Calculated properties

* monoclinic hafnium(IV) oxide, As_Hf defect, net spin 1 μB at charge 0 and 0 μB at charge -1: HSE06 (remark: one charge is never the lowest (negative U); the host also self-traps holes; from an extrapolated curve; such barriers missed their lab check, and real ones can be far lower) classical thermal barrier for hole capture from the 1D configuration-coordinate model, starting charge state -1 0.29 eV
* beta-Si3N4 (space group P63/m), Hf on Si's site, net spin 1 μB at charge -1 and 0 μB at charge -2: DD-r2SCAN (remark: such barriers missed their lab check, and real ones can be far lower) Eb,n (classical, CC diagram, q = -1 before capture) 0.00 eV, Marcus barrier for electron capture in charge state -1 0.01 eV